Computed values

Formula & Symmetry & Method & Au 5d partial density of states at the Fermi level per eV per Au atom & Sn 5s partial density of states at the Fermi level per eV per Sn atom & Sn 5p partial density of states at the Fermi level per eV per Sn atom \\
\hline
Mg$_6$Au$_5$Sn & Immm & r²SCAN & 0.045 & 0.044 & 0.49 \\